Calculated properties

formula, case, functional, remark, result
amorphous In-Ga-Zn oxide (In:Ga:Zn = 4:1:1), "In atom (bonded to 6 O; 3.82 Å from the defect) at interstitial H (charge -1; as H on metal; nearest metals In at 1.8 Å, In at 2.0 Å, In at 2.9 Å, In at 3.0 Å and Ga at 3.0 Å)", HSE06 on r2SCAN geometries, "such values missed their lab check, which had only other elements; a learned potential made the glass; usually not the lowest form at this charge", ¹¹⁵In quadrupole coupling C_Q (eQV_zz/h) 284 MHz
a-In–Ga–Zn–O with cation ratio In:Ga:Zn = 3:1:2, "In atom (bonded to 6 O at 2.15 to 2.29 Å), defect-free, quenched sample 3", r2SCAN with semicore states, "such values missed their lab check, which had only other elements; a learned potential made the glass", ¹¹⁵In quadrupole coupling C_Q (eQV_zz/h) 138 MHz
amorphous In-Zn oxide (In:Zn = 5:1), "In atom (bonded to 5 O; to 6 O without the defect; 2.25 Å from the defect) at an O vacancy (charge +2; the missing O was bonded to 3 In; nearest metals In at 2.0 Å, In at 2.3 Å, In at 2.7 Å, In at 3.2 Å and In at 3.3 Å)", r²SCAN, "such values missed their lab check, which had only other elements; a learned potential made the glass", ¹¹⁵In quadrupole coupling C_Q (eQV_zz/h) -139 MHz; quadrupole asymmetry parameter η 0.81
a-In–Ga–Zn–O with cation ratio In:Ga:Zn = 1:4:1, "In atom (bonded to 5 O; 3.42 Å from the defect) at an O vacancy holding one H (charge +1; as H on metal; the missing O was bonded to 1 In and 2 Ga; nearest metals Ga at 1.7 Å, Ga at 1.9 Å, In at 2.2 Å, Ga at 3.4 Å and In at 3.4 Å)", HSE06 on r2SCAN geometries, "such values missed their lab check, which had only other elements; a learned potential made the glass", ¹¹⁵In quadrupole coupling C_Q (eQV_zz/h) 269 MHz
a-In–Ga–Zn–O with cation ratio In:Ga:Zn = 2:1:1, "In atom (bonded to 5 O; 2.75 Å from the defect) at an O vacancy (charge 0; the missing O was bonded to 3 In and 1 Ga; nearest metals In at 1.5 Å, In at 1.9 Å, Ga at 2.4 Å, In at 2.8 Å and Zn at 3.2 Å)", LAK on r2SCAN geometries, "such values missed their lab check, which had only other elements; a learned potential made the glass; includes a lasting rearrangement of the glass", ¹¹⁵In quadrupole coupling C_Q (eQV_zz/h) 151 MHz
a-In–Ga–Zn–O with cation ratio In:Ga:Zn = 4:2:3, "In atom (bonded to 6 O at 2.14 to 2.34 Å), defect-free, quenched sample 5", r²SCAN, "such values missed their lab check, which had only other elements; a learned potential made the glass", ¹¹⁵In quadrupole coupling C_Q (eQV_zz/h) -168 MHz; quadrupole asymmetry parameter η 0.70
low-density a-InGaZnO₄ model with ρ = 5.24 g·cm⁻³, "In atom (bonded to 6 O; 3.07 Å from the defect) at interstitial H (charge -1; as H on metal; nearest metals Zn at 1.7 Å, Zn at 1.8 Å, In at 3.1 Å, In at 3.4 Å and Zn at 3.7 Å)", r²SCAN, "such values missed their lab check, which had only other elements; a learned potential made the glass; the structure isn't a minimum in HSE06; usually not the lowest form at this charge; includes a lasting rearrangement of the glass", ¹¹⁵In quadrupole coupling C_Q (eQV_zz/h) -150 MHz; quadrupole asymmetry parameter η 0.85
amorphous indium-gallium oxide (2:1 In:Ga), "In atom (bonded to 6 O at 2.08 to 2.35 Å) (the higher in coupling of 2 such), defect-free, quenched sample 2", r²SCAN, "such values missed their lab check, which had only other elements; a learned potential made the glass", ¹¹⁵In quadrupole coupling C_Q (eQV_zz/h) 197 MHz; quadrupole asymmetry parameter η 0.34
a-In–Ga–Zn–O with cation ratio In:Ga:Zn = 1:1:2, "In atom (with a share of the trapped electrons; neighbours O at 2.19, 2.22, 2.23 and 2.42 Å; nearest metal Zn at 2.85 Å; 3.47 Å from the defect) at an O vacancy holding one H (charge -1; as H on metal; the missing O was bonded to 1 In, 1 Ga and 2 Zn; nearest metals Zn at 2.0 Å, Ga at 2.0 Å, In at 2.1 Å, Zn at 2.3 Å and Zn at 3.4 Å)", HSE06 on r2SCAN geometries, "such values missed their lab check, which had only other elements; a learned potential made the glass; it may ionize in a larger cell; metals trap two of the electrons, and in HSE06 such forms are almost never as stable as charge +1", ¹¹⁵In quadrupole coupling C_Q (eQV_zz/h) 404 MHz; quadrupole asymmetry parameter η 0.58
a-In–Ga–Zn–O with cation ratio In:Ga:Zn = 10:1:1, "In atom (bonded to 6 O; 3.92 Å from the defect) at interstitial H (charge -1; as H on metal; nearest metals In at 1.8 Å, In at 2.1 Å, Ga at 2.9 Å, In at 3.6 Å and In at 3.7 Å)", LAK on r2SCAN geometries, "such values missed their lab check, which had only other elements; a learned potential made the glass; usually not the lowest form at this charge", ¹¹⁵In quadrupole coupling C_Q (eQV_zz/h) 174 MHz
a-In–Ga–Zn–O with cation ratio In:Ga:Zn = 2:2:1, "In atom (bonded to 6 O at 2.11 to 2.54 Å), defect-free, quenched sample 3", r²SCAN, "such values missed their lab check, which had only other elements; a learned potential made the glass", ¹¹⁵In quadrupole coupling C_Q (eQV_zz/h) -115 MHz; quadrupole asymmetry parameter η 0.41
amorphous In-Ga oxide (In:Ga = 1:1), "In atom (bonded to 6 O; to 5 O without the defect; 3.83 Å from the defect) at an O vacancy holding one H (charge -1; as H on metal; the missing O was bonded to 2 In and 1 Ga; nearest metals In at 1.8 Å, In at 2.1 Å, Ga at 2.1 Å, In at 3.7 Å and Ga at 3.7 Å)", r²SCAN, "such values missed their lab check, which had only other elements; a learned potential made the glass; metals trap two of the electrons, and in HSE06 such forms are almost never as stable as charge +1", ¹¹⁵In quadrupole coupling C_Q (eQV_zz/h) -111 MHz; quadrupole asymmetry parameter η 0.65
a-In–Ga–Zn–O with cation ratio In:Ga:Zn = 1:3:2, "In atom (neighbours O at 2.02, 2.08 and 2.11 Å; H at 1.82 Å; nearest metal Ga at 2.96 Å; 1.82 Å from the defect) at an O vacancy holding one H (charge +1; as H on metal; the missing O was bonded to 2 In, 1 Ga and 1 Zn; nearest metals In at 2.1 Å, In at 2.2 Å, Ga at 2.2 Å, Zn at 2.6 Å and Zn at 3.6 Å)", LAK on r2SCAN geometries, "such values missed their lab check, which had only other elements; a learned potential made the glass; the sign means little, as η is near 1", ¹¹⁵In quadrupole coupling C_Q (eQV_zz/h) 233 MHz; quadrupole asymmetry parameter η 0.95
amorphous indium-zinc oxide (1:1 In:Zn), "In atom (bonded to 5 O; 3.78 Å from the defect) at interstitial H (charge +1; as a hydroxyl; nearest metals Zn at 2.5 Å, Zn at 2.6 Å, Zn at 2.6 Å, Zn at 2.7 Å and Zn at 2.7 Å)", r²SCAN, "such values missed their lab check, which had only other elements; a learned potential made the glass; the structure isn't a minimum in HSE06; includes a lasting rearrangement of the glass", ¹¹⁵In quadrupole coupling C_Q (eQV_zz/h) -251 MHz; quadrupole asymmetry parameter η 0.19
amorphous In₂O₃, "In atom (bonded to 6 O at 2.14 to 2.41 Å), defect-free, quenched sample 4", r2SCAN with semicore states, "such values missed their lab check, which had only other elements; a learned potential made the glass", ¹¹⁵In quadrupole coupling C_Q (eQV_zz/h) 167 MHz
amorphous In-Zn oxide (In:Zn = 1:2), "In atom (bonded to 6 O; 3.80 Å from the defect) at an O vacancy (charge +2; the missing O was bonded to 4 In; nearest metals In at 2.1 Å, In at 2.2 Å, In at 2.4 Å, In at 2.8 Å and Zn at 3.0 Å)", LAK on r2SCAN geometries, "such values missed their lab check, which had only other elements; a learned potential made the glass; includes a lasting rearrangement of the glass", ¹¹⁵In quadrupole coupling C_Q (eQV_zz/h) 232 MHz
amorphous In-Ga-Zn oxide (In:Ga:Zn = 2:1:2), "In atom (bonded to 6 O at 2.13 to 2.26 Å), defect-free, quenched sample 3", r2SCAN with semicore states, "such values missed their lab check, which had only other elements; a learned potential made the glass", ¹¹⁵In quadrupole coupling C_Q (eQV_zz/h) -204 MHz
amorphous In-Ga-Zn oxide (In:Ga:Zn = 3:1:1), "In atom (with a share of the trapped electrons; neighbours O at 2.06, 2.07, 2.18 and 2.18 Å; nearest metal In at 2.72 Å; 2.48 Å from the defect) at interstitial H (charge -1; as a hydroxyl; nearest metals Ga at 2.3 Å, In at 2.5 Å, In at 2.5 Å, In at 2.8 Å and Ga at 2.9 Å)", LAK on r2SCAN geometries, "such values missed their lab check, which had only other elements; a learned potential made the glass; it may ionize in a larger cell; metals trap two of the electrons, and in HSE06 such forms are almost never as stable as charge +1; includes a lasting rearrangement of the glass", ¹¹⁵In quadrupole coupling C_Q (eQV_zz/h) -211 MHz; quadrupole asymmetry parameter η 0.75
a-In–Ga–Zn–O with cation ratio In:Ga:Zn = 2:1:3, "In atom (with a share of the trapped electrons; neighbours O at 2.13, 2.14 and 2.25 Å; nearest metal In at 2.82 Å; 4.56 Å from the defect) at interstitial H (charge -1; as a hydroxyl; nearest metals Zn at 2.4 Å, Ga at 2.5 Å, In at 2.7 Å, In at 2.7 Å and In at 2.7 Å)", LAK on r2SCAN geometries, "such values missed their lab check, which had only other elements; a learned potential made the glass; metals trap two of the electrons, and in HSE06 such forms are almost never as stable as charge +1; includes a lasting rearrangement of the glass; the sign means little, as η is near 1", ¹¹⁵In quadrupole coupling C_Q (eQV_zz/h) -302 MHz; quadrupole asymmetry parameter η 0.88
amorphous indium-zinc oxide (1:3 In:Zn), "In atom (bonded to 6 O; 3.18 Å from the defect) at an O vacancy holding one H (charge -1; as H on metal; the missing O was bonded to 1 In and 3 Zn; nearest metals Zn at 1.5 Å, Zn at 1.7 Å, Zn at 1.8 Å, Zn at 2.6 Å and Zn at 2.9 Å)", r²SCAN, "such values missed their lab check, which had only other elements; a learned potential made the glass; metals trap two of the electrons, and in HSE06 such forms are almost never as stable as charge +1", ¹¹⁵In quadrupole coupling C_Q (eQV_zz/h) -119 MHz; quadrupole asymmetry parameter η 0.77
a-In–Ga–Zn–O with cation ratio In:Ga:Zn = 1:1:4, "In atom (bonded to 5 O; 2.58 Å from the defect) at interstitial H (charge -1; as a hydroxyl; nearest metals Ga at 2.5 Å, In at 2.5 Å, In at 2.6 Å, In at 2.7 Å and Zn at 2.8 Å)", r²SCAN, "such values missed their lab check, which had only other elements; a learned potential made the glass; it may ionize in a larger cell; metals trap two of the electrons, and in HSE06 such forms are almost never as stable as charge +1; includes a lasting rearrangement of the glass", ¹¹⁵In quadrupole coupling C_Q (eQV_zz/h) 159 MHz; quadrupole asymmetry parameter η 0.55
amorphous indium-gallium oxide (3:1 In:Ga), "In atom (bonded to 6 O at 2.13 to 2.36 Å), defect-free, quenched sample 2", HSE06 on r2SCAN geometries, "such values missed their lab check, which had only other elements; a learned potential made the glass", ¹¹⁵In quadrupole coupling C_Q (eQV_zz/h) 198 MHz